Computed values

Formula	Space group	Theory	Formation enthalpy [eV/atom]
InRhLi4	P2_1/m	r2SCAN	-0.26
Tl2ThTeO6	Fm-3m	r2SCAN	-1.93
RbKGeSeS2	C2/m	r²SCAN+rVV10	-1.08
V2CuSe2S2	F-43m	r2SCAN	-0.92
PuCdKCl6	P-31c	r²SCAN+U	-2.04
In3Bi2S7	Cmc2_1	r²SCAN+rVV10	-0.52
MnHg2Cl6	C2/m	r²SCAN+U+rVV10	-1.03
PdGdSb	P6_3mc	r2SCAN	-1.16
MgAu5As	P4/mmm	r2SCAN	-0.14
Mo6MnTe6	C2/m	r²SCAN+rVV10	-0.29
Sn4Au3PtSr2	P-4m2	r2SCAN	-0.63
Cs2TiB2O6	R-3m	r2SCAN	-2.64
HfZr3	Pmmn	r2SCAN	0.01
SbP4O12	P21	r2SCAN	-2.02
Ta3Ca2FrO10	P4/mmm	r2SCAN	-3.14
Ir3CoY2Ge4	P-4m2	r2SCAN	-0.73
PdNi2Ge2	Pm	r2SCAN	-0.28
Cr6Ta7	R-3m	r2SCAN	0.08
Pt2Y3Ca2	C2/m	r2SCAN	-0.79
SrCaPtAg	Amm2	r2SCAN	-0.61
Ti4Nb4Mo3	C2/m	r2SCAN	-0.04
Al2Nb2Zr	P4/mbm	r2SCAN	-0.37
AgPt2Si4	R-3m	r2SCAN	-0.30
MnRh4Ga3	Pmmm	r2SCAN	-0.72